First-principles data

| compound | space group | system | method | remark | result |
|---|---|---|---|---|---|
| gaseous Hf(OMe)3(SMe) | - | name: (methanethiolato)trimethoxohafnium | binary-encounter-Bethe (BEB) theory on G0W0 levels//ωB97X-D3(BJ) | not checked against measurements | Maxwellian EII rate coefficient at kT_e = 2 eV 9e-16 m³/s; Maxwellian EII rate coefficient at kT_e = 3 eV 6.5e-15 m³/s; Maxwellian EII rate coefficient at kT_e = 5 eV 3.9e-14 m³/s; Maxwellian EII rate coefficient at kT_e = 10 eV 1.9e-13 m³/s |
| atomic H on CH<sub>3</sub>-precovered (6.6 nm⁻²) Al/Co-terminated CoAl(110) | - | simulation cell of 0.91 nm² in the surface plane | optB88-vdW//rev-vdW-DF2 | the same calculation in rev-vdW-DF2 missed its lab check on clean surfaces | ΔE<sub>form</sub>, H<sub>2</sub>(g) reference -0.48 eV; shift in adsorption energy vs. the clean surface (positive if weaker) 0.20 eV |
| α-PbO<sub>2</sub>-structured TiO<sub>2</sub> with 4 Mg_Ti and 8 Sb_Ti substitutions in 12 formula units | - | most stable of the configurations tested, unstressed | HSE06 on r²SCAN+rVV10 geometries | the same calculation in r2SCAN+rVV10 missed its lab check; these methods wrongly put other TiO2 phases below rutile; the α-PbO2-type cell's phonons weren't tested | relative energy (rutile = 0) 185.0 meV per formula unit |
| beta-Ga2O3 | C2/m | Ca on Ga's site next to Ge on Ga's site, in its lowest form at each charge | HSEsol | not checked against measurements | Ω<sub>rel</sub> at q = 0 10.8 Å3; formation energy sensitivity to equibiaxial tensile strain in the (001) plane for the defect with charge 0, ∂E<sub>form</sub>/∂ε -206 meV/%; strain derivative of the defect formation energy under uniaxial tension along [100], charge state 0 -45 meV/% |
| additional C<sub>2</sub>H<sub>5</sub> on Ru(0001) already covered with 4.9 C<sub>2</sub>H<sub>5</sub>/nm² | - | simulation cell of 1.02 nm² in the surface plane | rev-vdW-DF2 | this method missed its lab check on clean surfaces; the layer has a lower arrangement that the search missed | formation energy relative to CH<sub>4</sub>(g) and H<sub>2</sub>(g) 1.13 eV; shift in adsorption energy vs. the clean surface (positive if weaker) 0.39 eV |
| free-standing Hf<sub>0.5</sub>Zr<sub>0.5</sub>O<sub>2</sub> slab (parent phase: monoclinic P21/c, orientation: (111), cation layers: 6) | - | Y-doped on Hf sites, 2 Y and 1 O vacancy per 49 Å² cell, Hf and Zr alternating by plane, bare, dopants in the outermost cation layer | one-shot HSE06 on r²SCAN+rVV10 orbitals and geometries | not checked against measurements; the k-mesh can miss a band edge | ionization potential (IP) at the face nearest the dopants 7.45 eV; ionization energy I of the face farther from the dopants 7.80 eV; dopant-side electron affinity 2.09 eV; E<sub>EA</sub> at the face opposite the dopant side 2.44 eV; computed band gap (counting any surface states) 5.36 eV |
| tetragonal polymorph of HfO<sub>2</sub> (P42/nmc) with 6.25% of its cation sites taken by Y and 3.12% by W | - | relaxed lattice parameters and positions (zero stress), one Hf<sub>29</sub>Y<sub>2</sub>WO<sub>64</sub> SQS, no configurational averaging | GGA-PBEsol | not checked against measurements; the tetragonal cell is distorted, and is tetragonal only on average; the atoms moved further after the cell was relaxed, which leaves some stress | mean optical dielectric constant 5.21 |
| dissociation of adsorbed SiH<sub>4</sub> into adsorbed SiH<sub>3</sub> and adsorbed H on the Si-terminated (011) surface of IrSi (b < a < c setting) precovered with 8.9 Cl per nm² | - | simulation cell of 1.57 nm² in the surface plane | harmonic transition-state theory on rev-vdW-DF2 | this method missed its lab check on clean surfaces' barriers | log10 k<sub>f</sub>(200 °C) in s⁻¹ 6.0; log10 k<sub>f</sub>(300 °C) in s⁻¹ 6.7; log10 k<sub>f</sub>(400 °C) in s⁻¹ 7.1; log₁₀(k_−1/s⁻¹), reverse step, per site with θ = 1 for each reacting adsorbate, T = 300 °C -4.0 |
| 4H-SiC | P63mc | Cl on C's site next to Ti on Si's site, 4H polytype, charge -1, spin 1, on the quasi-cubic site of C and the quasi-cubic site of Si, about Cs symmetry, nucleus: Si with 4 C at 1.82 to 1.94 Å, 2.69 Å from the atom with the most spin, mean of 2 alike | HSE | the isotropic part lacks core polarization | smallest-magnitude principal value of the ²⁹Si hyperfine tensor -7.69 MHz; median-magnitude eigenvalue of A(²⁹Si) -8.01 MHz; ²⁹Si A-tensor eigenvalue of greatest magnitude -9.10 MHz |
| fluorinated monoclinic HfO2(-111), with 18.3 F per nm², then modified (O replaced by 2 F: 2.3 per nm²) | - | recoil ejection of HfF from the surface, outward-normal kick to the whole HfF group, 4 Hf-F and 1 Hf-O bonds to the surface, Hf 2.01 Å below the highest atom, 1.31 nm² cell, 0 K | r²SCAN+rVV10 on r²SCAN geometries | not checked against measurements | energy cost of removing a neutral HfF group with both fragment and surface held rigid 21.05 eV |
| reaction IrCp(CO)2* → IrCp(CO)* + CO* on Ir(211) precovered with 1.6 (Cp) per nm² | - | simulation cell of 1.82 nm² in the surface plane | rev-vdW-DF2 | - | transition-state Ir–C bond length for the bond being broken 2.32 Å; abs(ν<sub>imag</sub>) at the TS, rigid slab 157 1/cm; net charge on the adsorbate at the saddle point (Bader partitioning) -0.40 e; zero-point energy correction to the forward activation energy -0.02 eV |
| interstitial H near the interface of Si2N2O on Si(001) | - | 0.4 Å into the amorphous Si2N2O from interface 2, bonded to 1 N at charge +1, bonded to 1 N at charge -1 | HISS | one site in one model; one charge is only metastable; the H stays a proton, with its electrons on the stack's own atoms; the same calculation in HSE06 missed its lab check | ε(+1/0) − E<sub>VBM</sub>, Si 2.08 eV; ε(+1/-1) − E<sub>VBM</sub>, Si 1.67 eV |
| Ca-doped wurtzite ZnS with Ca on 41.7% of cation sites | - | cell and ions relaxed to zero stress, one Zn<sub>28</sub>Ca<sub>20</sub>S<sub>48</sub> SQS cell, single ferroelectric domain | GGA-PBEsol | not checked against measurements | piezoelectric stress coefficient e<sub>33</sub> 1.17 C/m²; piezoelectric stress coefficient e<sub>31</sub> -0.18 C/m²; piezoelectric stress coefficient e<sub>15</sub> -0.09 C/m²; piezoelectric stress constant e<sub>31</sub>,f of a clamped thin film -0.92 C/m² |
| amorphous oxide with a metal composition of In:Ga:Zn = 1:4:1 | - | Ga atom (bonded to 5 O at 1.86 to 2.04 Å) (the lower in coupling of 2 such), undefected host, quenched structure no. 4 | r²SCAN | such values missed their lab check; a learned potential made the glass | ⁷¹Ga quadrupole coupling constant (C_Q) -20.2 MHz; EFG tensor asymmetry 0.15 |
| clean (100) surface of CoO | - | reaction CoCl2* + CO(g) → CoCl2(CO)* at a top Co atom (originally bonded to 5 O), lateral cell area of 1.42 nm² | r²SCAN+rVV10 | not checked against measurements; a state may be metastable; another spin state is close in energy; its electronic state is in doubt | ΔE of ligand uptake -0.92 eV |
| amorphous In-Ga-Zn oxide (In:Ga:Zn = 4:1:1) | - | In atom (bonded to 5 O; to 6 O without the defect; 2.67 Å from the defect) at interstitial H (charge -1; as a hydroxyl; nearest metals In at 2.6 Å, In at 2.7 Å, In at 2.7 Å, In at 2.7 Å and In at 2.7 Å) | HSE06 on r²SCAN geometries | such values missed their lab check, which had only other elements; a learned potential made the glass; the structure isn't a minimum in HSE06; it may ionize in a larger cell; metals trap two of the electrons, and in HSE06 such forms are almost never as stable as charge +1 | C_Q(¹¹⁵In) 149 MHz |